First-principles data

Task: estimate the r²SCAN result for cubic perovskite NaMgH3.
Answer: mass density 1.49 g/cm³, E_compound − E_competing phases 18 meV/atom and cohesive energy Ec 2.24 eV/atom

Task: estimate the r2SCAN+rVV10 result for monoclinic AlCl3 (C2/m, No. 12).
Answer: frequency of the lowest Γ-point optical mode 119 cm^-1 and wavenumber of the highest vibrational mode at the Brillouin zone center with TO–LO splitting 496 cm^-1